HSE06 on r²SCAN geometries predicts that an O atom (bonded to 1 In and 2 Ga; 3.86 Å from the defect) at an O vacancy holding two H (charge +2; as one H on metal and a hydroxyl; the missing O was bonded to 2 In, 1 Ga and 1 Zn; nearest metals Ga at 1.9 Å, In at 2.2 Å, In at 2.6 Å, Zn at 2.6 Å and Zn at 3.5 Å) in low-density non-crystalline InGaZnO4 (mass density 4.75 g/cm³) (remark: such values missed their lab check; a learned potential made the glass) has a ¹⁷O QCC (C_Q) of 3.12 MHz.